* orthorhombic ordered ZnS₀.₄Se₀.₂Te₀.₄ in Imm2, (010)-oriented surface, 4.1 Å thick layer: DFT-PBE surface energy 0.2 J m⁻²
* hcp ruthenium, (0001)-oriented surface, 4.3 Å thick layer: DFT (r2SCAN) (remark: doubtful: it includes the strain energy of another functional's geometry) surface energy 2.7 J m⁻²
* Li in Im-3m, (110) surface, 12.1 Å film: DFT (r2SCAN) surface energy 0.5 J m⁻²
* perovskite yttrium chromite, (100)-oriented surface, 11.1 Å thick layer: MACE-MPA-0+D3(BJ) (machine-learned potential) (remark: not the ground state) surface energy 1.8 J m⁻²
* monoclinic ordered Hf₀.₄Zr₀.₆N in C2/m, (100)-oriented surface, 9.3 Å thick layer: r2SCAN+SOC (remark: doubtful: it includes the strain energy of another functional's geometry) surface energy 2.6 J m⁻²
* AlB2-type chromium diboride, (112̄0)-oriented surface, 4.4 Å thick layer: CHGNet 0.3.0 (machine-learned potential) surface energy 1.5 J m⁻²
* 3R-CuRhO₂, (101̄0)-oriented surface, 3.6 Å thick layer: PW91 surface energy 1.2 J m⁻²
* chalcopyrite BeSiAs₂ in I4̄2d, (110)-oriented surface, 15.1 Å thick layer: DFT-PBEsol surface energy 1.0 J m⁻²
* tetragonal yttrium nickel borocarbide (YNi₂B₂C) in I4/mmm, (100)-oriented surface, 5.3 Å thick layer: PET-OMat-S (machine-learned potential) surface energy 2.1 J m⁻²
* corundum-type titanium(III) oxide, (0001)-oriented surface, 9.3 Å thick layer: PET-OMat-S (machine-learned potential) surface energy 1.2 J m⁻²
* GaAl7 in R-3m, (11-20) surface, 4.1 Å film: r2SCAN+D3(BJ)-ATM (remark: doubtful: it includes the strain energy of another functional's geometry) surface energy 1.2 J m⁻²
* monoclinic KSbO₂ in C2/c, (001)-oriented surface, 6.9 Å thick layer: LAK (remark: doubtful: it includes the strain energy of another functional's geometry) surface energy 0.4 J m⁻²
* orthorhombic magnesium orthostannate (Mg₂SnO₄) in Pbam, (010)-oriented surface, 4.9 Å thick layer: SevenNet-l3i5 (machine-learned potential) surface energy 0.9 J m⁻²
* tetragonal CaIn in I4/mmm, (100)-oriented surface, 10.9 Å thick layer: PET-OMat-S (machine-learned potential) surface energy 0.8 J m⁻²
* TiAs in P63/mmc, (11-20) surface, 9.0 Å film: DFT (r2SCAN) (remark: doubtful: it includes the strain energy of another functional's geometry) surface energy 1.5 J m⁻²
* FeCoB in Pbcm, (010) surface, 7.5 Å film: MACE-MPA-0 (machine-learned potential) surface energy 3.2 J m⁻²
* AgReO4 in I41/a, (001) surface, 8.7 Å film: DFT-PBE surface energy 0.2 J m⁻²
* monoclinic CoPdSi₂ in P2₁, (001)-oriented surface, 13.8 Å thick layer: DFT (LDA) (remark: doubtful: it includes the strain energy of another functional's geometry) surface energy 1.8 J m⁻²
* Hf2Ni2Al in P4/mbm, (100) surface, 7.0 Å film: PET-OMat-S (machine-learned potential) surface energy 2.0 J m⁻²
* trigonal barium disilicide in P3̄m1, (112̄0)-oriented surface, 10.2 Å thick layer: PET-OMAD-S (machine-learned potential) surface energy 0.5 J m⁻²
* monoclinic PtNiGe₂ in P2₁/m, (010)-oriented surface, 3.6 Å thick layer: DFT-PBE (remark: doubtful: it includes the strain energy of another functional's geometry) surface energy 0.9 J m⁻²
* In2AsSb in P3m1, (11-20) surface, 9.1 Å film: DFT (r2SCAN) (remark: doubtful: it includes the strain energy of another functional's geometry) surface energy 0.4 J m⁻²
* alpha-arsenic, (112̄0)-oriented surface, 5.7 Å thick layer: DFT-PBE surface energy 0.5 J m⁻²
* tetragonal LaAgSb₂ in P4/nmm, (100)-oriented surface, 6.6 Å thick layer: DFT-PBEsol surface energy 1.0 J m⁻²
* rhombohedral ferric oxide (Fe₂O₃) in R3̄c, (0001)-oriented surface, 8.9 Å thick layer: rigid-ion Morse (force field) surface energy 3.7 J m⁻² [experimental value: Fe2O3 (haematite, R-3c): mean surface energy 1.357 J/m² (surface free energy in vacuo)]
* monoclinic ordered YSc₀.₅In₀.₅N₂ in C2/m, (010)-oriented surface, 8.4 Å thick layer: DFT-PBEsol surface energy 2.3 J m⁻²
* tetragonal molybdenum disilicide, (001)-oriented surface, 11.8 Å thick layer: DFT-PBE surface energy 2.3 J m⁻²
* monoclinic WMo₅ in P2/m, (100)-oriented surface, 5.4 Å thick layer: DFT (LDA) (remark: doubtful: it includes the strain energy of another functional's geometry) surface energy 3.7 J m⁻²
* chalcopyrite cadmium tin arsenide in I4̄2d, (110)-oriented surface, 4.3 Å thick layer: DFT-PBEsol surface energy 0.5 J m⁻²
* fcc cobalt, (111)-oriented surface, 4.1 Å thick layer: DFT (LDA) (remark: doubtful: it includes the strain energy of another functional's geometry) surface energy 2.6 J m⁻² [experimental value: Co (Fm-3m): mean surface energy 2.282 J/m² (high temperature, near melting point)]
* tetragonal SnBi in I4̄m2, (100)-oriented surface, 12.4 Å thick layer: DFT-PBEsol surface energy 0.3 J m⁻²
* trigonal MgCdZnO₃ in P3m1, (112̄0)-oriented surface, 4.6 Å thick layer: DFT-PBEsol surface energy 1.4 J m⁻²